Calculated properties

crystal  symmetry  case  theory  remark  ΔE_sub [eV]
MnFe5Ge3  P-31m  titanium on the manganese site (8-fold site), 1 of 4 replaced  GAM  doubtful: it includes the strain energy of another functional's geometry  -0.80
In3S4  I41/amd  cadmium on the indium site (6-fold site), 1 of 12 replaced  rev-vdW-DF2  doubtful: it includes the strain energy of another functional's geometry  -0.45
Mg2Zn5S6Se  R3m  indium on the zinc site (site 5 of 5), 1 of 15 replaced  vdW-DF2  doubtful: it includes the strain energy of another functional's geometry  1.55
TaWS4  R3m  arsenic on the sulfur site (site 4 of 4), 1 of 16 replaced  HSE06+D3(BJ)  doubtful: it includes the strain energy of another functional's geometry  2.61
TiAl3-type Pd3In  -  zirconium on the indium site, 1 of 8 replaced  r²SCAN+SOC  -  -1.17
CdZn2Te3  C2221  mercury on the zinc site (site 2 of 2), 1 of 8 replaced  DFT-HSE06  -  0.68
Sc3VRu4  P4/mmm  magnesium on the scandium site (14-fold site), 1 of 12 replaced  PET-OMAD-S (machine-learned potential)  -  1.28
HfPd2Cu  Pmmn  niobium on the hafnium site, 1 of 8 replaced  SevenNet-l3i5 (machine-learned potential)  -  1.52
LaCu2Zn4  I4/mmm  yttrium on the lanthanum site, 1 of 4 replaced  DFT-r2SCAN  -  -0.25
ScTa2Fe9  C2/m  niobium on the tantalum site, 1 of 6 replaced  DFT-r2SCAN  doubtful: it includes the strain energy of another functional's geometry  0.21
Ba2Pt4Ga3Sb  C222  lanthanum on the barium site, 1 of 6 replaced  DFT-PBEsol  -  -0.72
FeAl6  Cmcm  cobalt on the aluminum site (site 3 of 3), 1 of 24 replaced  PET-OMat-S (machine-learned potential)  -  0.27
WO3  P212121  S substituting for O (site 3 of 3), 1 in 24  DFT-HSE06  -  3.71
Sr2Au3Al6  P31m  calcium on the strontium site, 1 of 6 replaced  DFT-r2SCAN  -  -0.07
KTlTe2  I4/mcm  iodine on the tellurium site, 1 of 16 replaced  DFT-HSE06  doubtful  -0.38
MoAl5  R-3c  magnesium on the molybdenum site, 1 of 8 replaced  DFT-r2SCAN  -  2.75
ordered Hf0.8Zr0.2SSe  Cm  bismuth on the selenium site (site 5 of 5), 1 of 10 replaced  vdW-DF-C09  doubtful: it includes the strain energy of another functional's geometry  2.65
TaMnCoGa  F-43m  ruthenium on the cobalt site, 1 of 8 replaced  DFT-r2SCAN  -  -0.26
MoPt6Pd  P4/mmm  Au substituting for Pt (next to 4 Pd and 8 Pt), 1 in 24  DFT-HSE06  -  0.42
ScPdAuCu  I-4m2  nickel on the palladium site, 1 of 8 replaced  DFT-HSE06  -  1.08
KCl3  P-1  sulfur on the chlorine site (4-fold site), 1 of 24 replaced  r²SCAN+D3(BJ)-ATM  doubtful: it includes the strain energy of another functional's geometry  1.19
A15 Cr  -  substitutional cobalt dopant (12-fold site), 1 of 32 replaced  BEEF-vdW  doubtful: it includes the strain energy of another functional's geometry  0.00
ordered In0.25Al0.75Te  P63mc  bismuth on the tellurium site (site 1 of 4), 1 of 24 replaced  r²SCAN+D3(BJ)  -  1.74
AlB2-type YB2  P6/mmm  chlorine on the boron site, 1 of 16 replaced  SevenNet-l3i5 (machine-learned potential)  -  0.29
TiCr  P63/mmc  iron on the chromium site, 1 of 18 replaced  DFT-PBEsol  -  -0.91
Mo3Co  Pm-3n  Fe substituting for Co, 1 in 8  DFT-PBEsol  -  -0.05
Pb7S2Se3Te2  P-1  chlorine on the selenium site (site 1 of 2), 1 of 6 replaced  DFT-r2SCAN  -  -0.17
1T-HfTe2  P-3m1  Sb substituting for Te, 1 in 18  optB88-vdW  doubtful: it includes the strain energy of another functional's geometry  1.28
orthorhombic LaGaO3  Pnma  Hg substituting for Ga, 1 in 8  DFT-r2SCAN  -  6.83
Cu2O  Pn-3m  Te substituting for Cu, 1 in 16  DFT (LDA)  doubtful: it includes the strain energy of another functional's geometry  0.89
SnS2  R-3m  Si substituting for Sn (site 1 of 2), 1 in 12  r²SCAN+rVV10  -  0.20
Si4CGe3  P-4m2  arsenic on the germanium site (site 1 of 2), 1 of 12 replaced  DFT-PBEsol  -  -0.04